Calculated properties

Compound, Symmetry, Functional, Remark, Volume [Å³/atom]
WNi2, "P6/mmm, hexagonal", MEAM (force field), -, 11.8
CaRu4Ge6, "I-42m, tetragonal", PBEsol, -, 17.2
Lu2Hf4C3N3, "P2/m, monoclinic", PBEsol, -, 12.3
Ba5Ca, P-62m, HISS, -, 64.4
BaSrIrGa, Cm, SG4, -, 33.7
TaMnRuGa, "F-43m, cubic", PBEsol, -, 13.7
Rb2InBiCl6, "R3, rhombohedral", r²SCAN, -, 35.1
RbKS, "Pnma, orthorhombic", r²SCAN, -, 32.5
Pt2CuAl5, "Cmmm, orthorhombic", EAM (force field), doubtful: it relaxed to a cell whose proportions differ from the given one's by over 8%, 15.1
TaAu4, "I4/mmm, tetragonal", PET-OMAD-S (machine-learned potential), -, 17.0
Hf5CN4, "I4/mmm, tetragonal", r²SCAN, -, 11.8
ScAgAl, "P-62c, hexagonal", HISS, -, 18.7
Pt2CuAl, P4/mmm, BEEF-vdW, -, 14.3
Rb2GeClBr3, "Immm, orthorhombic", HSE06, -, 35.9
Ti4Co, "I4/m, tetragonal", MEAM (force field), doubtful: it relaxed to a cell whose proportions differ from the given one's by over 8%, 15.4
BaScSn, "P4/nmm, tetragonal", PBEsol, -, 32.7